DFT results

A neutral N vacancy in Hf3AsN in Cmcm, orthorhombic was studied in r2SCAN meta-GGA, where its vacancy-induced Δμ_tot equals 0.00 μ_B. Within r2SCAN meta-GGA, a neutral S vacancy in Cu2CdSiSe2S2 in C2, monoclinic is found to have a vacancy-induced Δμ_tot of 0.00 μ_B. A neutral N vacancy in ZnGa2SnN4 in I-42m was studied in r2SCAN meta-GGA (remark: unsure), where its vacancy-induced Δμ_tot equals 0.00 μ_B. A neutral Y vacancy in Y3Rh7Ge4 in C2/m, monoclinic was studied in r2SCAN meta-GGA, where its vacancy-induced Δμ_tot equals 0.00 μ_B. Within r2SCAN+rVV10, a neutral Cu vacancy in BaYCuTe3 in Cmcm is found to have a vacancy-induced Δμ_tot of 0.00 μ_B. A neutral O vacancy in calcite-type aluminium orthoborate was studied in r2SCAN+rVV10, where its vacancy-induced Δμ_tot equals 0.00 μ_B. A neutral N vacancy in La3Mo2N6 in I4/mmm, tetragonal was studied in r2SCAN meta-GGA, where its vacancy-induced Δμ_tot equals 0.00 μ_B. Within r2SCAN+rVV10, a neutral Al vacancy in Ho3AlC3 in Pmma, orthorhombic (remark: 4f moments left out) is found to have a vacancy-induced Δμ_tot of 0.00 μ_B. A neutral Br vacancy in CsAsBr4 in C2/m, monoclinic was studied in r2SCAN+rVV10, where its vacancy-induced Δμ_tot equals 1 μ_B. Within r2SCAN+rVV10, a neutral In vacancy in BaInBi in Pnma is found to have a vacancy-induced Δμ_tot of 0.00 μ_B. Within r2SCAN+rVV10, a neutral Cd vacancy in CdZn2Se3 in Cc is found to have a vacancy-induced Δμ_tot of 0.00 μ_B. A neutral Mg vacancy in chalcopyrite MgSnAs2 in I-42d, tetragonal was studied in r2SCAN meta-GGA, where its vacancy-induced Δμ_tot equals 1.47 μ_B. A neutral Cr vacancy in Ba3Cr2S6 in R-3c, rhombohedral was studied in r2SCAN meta-GGA, where its vacancy-induced Δμ_tot equals 3.44 μ_B. Within r2SCAN meta-GGA, a neutral Pt vacancy in TbPt2In in Pnma, orthorhombic (remark: 4f moments left out) is found to have a vacancy-induced Δμ_tot of 0.00 μ_B. Within r2SCAN meta-GGA, a neutral C vacancy in HfMoC2 in R3m, rhombohedral is found to have a vacancy-induced Δμ_tot of 1.91 μ_B. Within r2SCAN+rVV10, a neutral Se vacancy in Tb3Se4 in I-43d (remark: 4f moments left out) is found to have a vacancy-induced Δμ_tot of 0.00 μ_B. Within r2SCAN+rVV10, a neutral Te vacancy in BiPd2Te2 in P63/mmc is found to have a vacancy-induced Δμ_tot of 0.00 μ_B. Within r2SCAN meta-GGA, a neutral C vacancy in HfNb3C4 in Cmmm, orthorhombic is found to have a vacancy-induced Δμ_tot of 0.00 μ_B. Within r2SCAN+U, a neutral O vacancy in Ni2FeSbO6 in R3 is found to have a vacancy-induced Δμ_tot of 0.00 μ_B. Within r2SCAN meta-GGA, a neutral Cr vacancy in MgInCrO4 in Imma, orthorhombic is found to have a vacancy-induced Δμ_tot of 1.48 μ_B. Within r2SCAN meta-GGA, a neutral Ta vacancy in Dy2Ta3Ge4 in Pnma, orthorhombic (remark: 4f moments left out) is found to have a vacancy-induced Δμ_tot of 0.00 μ_B. A neutral O vacancy in Mg2GeO4 in Fd-3m was studied in HSE06 hybrid DFT, where its vacancy-induced Δμ_tot equals 0.00 μ_B. Within r2SCAN meta-GGA, a neutral Mg vacancy in trimagnesium dibismuthide in Ia-3, cubic is found to have a vacancy-induced Δμ_tot of 0.00 μ_B. A neutral O vacancy in Al4B6O15 in R3, rhombohedral was studied in HSE06 hybrid DFT, where its vacancy-induced Δμ_tot equals 0.00 μ_B. A neutral O vacancy in Sr3MnTiO7 in I4mm was studied in r2SCAN+U, where its vacancy-induced Δμ_tot equals 0.00 μ_B. Within r2SCAN meta-GGA, a neutral Ni vacancy in NdNiSn in Pnma, orthorhombic (remark: 4f moments left out) is found to have a vacancy-induced Δμ_tot of 0.00 μ_B. Within r2SCAN meta-GGA, a neutral O vacancy in Al2Ti7O15 in C2/m is found to have a vacancy-induced Δμ_tot of 1.14 μ_B. A neutral Cd vacancy in MgCd2ZnTe4 in I-4 was studied in r2SCAN+rVV10, where its vacancy-induced Δμ_tot equals 0.00 μ_B. Within r2SCAN meta-GGA, a neutral N vacancy in HfZr2N in Cmc21, orthorhombic is found to have a vacancy-induced Δμ_tot of 0.00 μ_B. Within r2SCAN meta-GGA, a neutral Ba vacancy in Ba2La2Se5 in Cmce, orthorhombic is found to have a vacancy-induced Δμ_tot of 0.00 μ_B. A neutral Se vacancy in Cs3La3HgCd2Se9 in Cmcm was studied in r2SCAN+rVV10, where its vacancy-induced Δμ_tot equals 0.00 μ_B. Within r2SCAN meta-GGA, a neutral Ga vacancy in LaPt4Ga6 in P-6m2, hexagonal is found to have a vacancy-induced Δμ_tot of 0.00 μ_B.